[r2SCAN meta-GGA] tungsten germanide (W5Ge4) (P21/m), spin polarization neglected: density = 11.68 g/cm³, cohesive energy = 6.04 eV/atom, states at Fermi level = 0.30 per eV per atom
[r2SCAN+rVV10] Ge2Te (010) (Cmcm): work function = 4.41 eV
[r2SCAN+U] cesium osmium tungsten oxide (CsOs3W2O14) (R-3m): shear modulus = 23 GPa, Young's modulus = 57 GPa
[r2SCAN+U] CuNiO2 (C2/m): calculated band gap = 0.00 eV [experiment: CuNiO2 (phase not stated): band gap 2.4 eV (sol-gel film on p-Si)]